[r²SCAN on HSE06 geometries] HfO2 (Pca21), La on Hf's site next to Ta on Hf's site, charge -1, spin 1/2, about C1 symmetry, nucleus: La with 8 O at 2.21 to 2.89 Å, part of the defect, 3.57 Å from the atom with the most spin (remark: the electron may be partly the host's own): net spin on the atom (in its Voronoi cell) = 0.019 electrons
[r²SCAN on HSE06 geometries] monoclinic ZrO2 (P21/c), N on O's site next to Nb on Zr's site, charge +1, spin 1/2, on the O site with 3 Zr at a mean 2.09 Å, about C1 symmetry, nucleus: Nb with 6 O at 1.91 to 2.23 Å and 1 N at 2.02 Å, part of the defect, 2.02 Å from the atom with the most spin (remark: this charge is never the stable one): net spin on the atom (in its Voronoi cell) = -0.025 electrons
[DFT-HSE06] diamond cubic Si (Fd-3m), Zn on Si's site next to interstitial Ni, charge -1, spin 1/2, about Cs symmetry, nucleus: Ni with 5 Si at 2.30 to 2.34 Å and 1 Zn at 2.38 Å, part of the defect and with the most spin: net spin on the atom (in its Voronoi cell) = 0.390 electrons, net s spin on the atom (in its PAW sphere) = -0.001 electrons, net p spin on the atom (in its PAW sphere) = -0.001 electrons, net d spin on the atom (in its PAW sphere) = 0.415 electrons
[r²SCAN on HSE06 geometries] 4H-SiC (P63mc), S on C's site next to vanadium (V, which isn't a vacancy) on Si's site, 4H polytype, charge +1, spin 1, on the quasi-cubic site of C and the quasi-cubic site of Si, about C3v symmetry, nucleus: C with 3 Si at 1.84 to 1.85 Å and 1 V at 1.98 Å, 1.98 Å from the atom with the most spin, mean of 3 alike: net spin on the atom (in its Voronoi cell) = 0.004 electrons